{"compound": "Bi₇Ta₃O₁₈", "space_group": "C2/m", "system": "Ru dopant on a Bi site (Ru_Bi)", "method": "the study of a defect in HSE06 (with r²SCAN's lattice and size correction)", "defect's donor level by HSE06, below the conduction-band bottom [eV]": 1.95, "defect's acceptor level by HSE06, above the valence-band top [eV]": 2.55, "defect's deepest level by HSE06, from the nearer band edge [eV]": 1.64}
{"compound": "Mg₂PtGe", "space_group": "P6₃/mmc", "method": "DFT-r2SCAN", "bulk modulus [GPa]": 99}
{"compound": "HfMoC₂", "space_group": "R3m", "method": "DFT-r2SCAN", "formation energy [eV/atom]": -0.54}
{"compound": "Ag₂AlBSe₄", "space_group": "I4̄", "method": "DFT-HSE06", "formation energy [eV/atom]": -0.45}
{"compound": "In₅Sn", "space_group": "Cmmm", "system": "(111) facet", "method": "DFT-r2SCAN", "remark": "perhaps lowered by a distortion", "surface energy [J/m2]": 0.30}
{"compound": "MgAuSb", "space_group": "F4̄3m", "method": "RPBE", "remark": "+3.21 eV on another face", "adsorption energy of OOH by RPBE [eV]": 2.612}
{"compound": "pyroxmangite (manganese metasilicate)", "space_group": "P1̄", "method": "r²SCAN+U", "bulk modulus [GPa]": 99, "measured": "MnSiO3 (clinopyroxene P21/c): bulk modulus = 102 GPa"}
{"compound": "Bi₄SiSe₇", "space_group": "P3̄m1", "method": "r²SCAN+D4", "bulk modulus [GPa]": 36}